O_i point defect near the interface of a-HfO₂ on a-InGaZn₄O₇ (within amorphous HfO₂, 0.1 Å off interface 2, attached to 1 O in charge state q = +2, to 2 Hf and 1 In in charge state q = -2) was studied in TASK (remark: one site in one model; shallow levels aren't counted; the defect moves or rebonds away from this site), where its thermodynamically stable charge state with E_F at the valence band maximum of amorphous InGaZn₄O₇ equals 2 e and its charge state of lowest formation energy at the conduction band minimum of amorphous InGaZn₄O₇ equals -2 e.